First-principles data

## MgCu2SiS2Se2 (space group #42), (110) facet, 13.8 Å slab
BEEF-vdW results
E_vac − E_CBM: 4.6 eV

## magnesium oxide (space group #225), Ge incorporated on the Mg sublattice, substitution level 1/27
LDA+U results
calculated largest E_g near the Fermi energy: 2.675 eV
calculated E_gap (HOMO-LUMO): 2.675 eV
experiment: undoped MgO (rock salt, Fm-3m): band gap = 7.7 eV

## MgAgCl3 (space group #148), (11-20) facet, 9.7 Å slab
r²SCAN results
⟨d_NN⟩: 2.459 Å
geometric slab thickness excluding atomic radii: 9.330 Å
shortest nearest-neighbor distance: 2.349 Å

## wolframite-type magnesium tungstate, Cu incorporated on the Mg sublattice, dopant: Cu, 25%
mTASK results
total spin moment per cell: 1 μB
maximum spin magnetic moment on a single atom: 0.733 μB

## Mg2Ni3As (space group #166), Zn incorporated on the Ni sublattice, substitution level 1/12
r²SCAN+rVV10 results
electronic DOS in a window of about ±0.4 eV centered on the Fermi energy: 0.467 states/eV per atom

## NbVO5 (space group #62), Mn incorporated on the vanadium sublattice, substitution level 1/4
LDA results
remark: doubtful: it includes the strain energy of another functional's geometry
substitution energy: 4.0 eV

## CaLa2ZrO6 (space group R-3), (10-10) surface, 6.9 Å film
HISS+SOC results
remark: doubtful: it includes the strain energy of another functional's geometry
surface energy: 1.1 J/m2

## BaCa2Mg (space group #99)
PET-OMat-S (machine-learned potential) results
wavenumber of the lowest-lying optical phonon at the Brillouin zone centre (negative if imaginary): 69.38 1/cm